DFT results

Ta3Mo5 (Cmmm, No. 65); PBEsol; formation enthalpy -0.16 eV atom⁻¹
Y4Zr3ScP4 (C2/m, No. 12); r2SCAN; formation enthalpy -1.19 eV atom⁻¹
Sb2STeSe (P2/m, No. 10); PET-MAD-S 1.6+D3(BJ) (machine-learned potential); formation enthalpy -0.26 eV atom⁻¹
Ta4N3 (I4/mmm, No. 139), +1.6% [001] uniaxial strain; r2SCAN; DOS within ~0.2 eV of E_F 0.269 states/eV per atom; E_strained − E_unstrained 4.991 meV atom⁻¹; uniaxial stress σ (positive in tension) 8.193 GPa
Li2YAlSeS3 (Pm, No. 6), with the lattice vectors of Li2YScSeS3; PBEsol; ε_s 25.9
LaAgZn2Al (Imm2, No. 44); vdW-DF3-opt2 (remark: doubtful: it includes the strain energy of another functional's geometry); formation enthalpy -0.35 eV atom⁻¹
L12-ordered CoPt3, biaxially strained by -1.5% in the (001) plane; MEAM (force field); E_strained − E_unstrained 5.286 meV atom⁻¹; half-trace of the in-plane stress tensor (compression negative) -4.087 GPa
Ba2AgAuO4 (C2/m, No. 12); r2SCAN-L (remark: doubtful); hole conductivity effective mass (directional harmonic mean) 1.515 m_0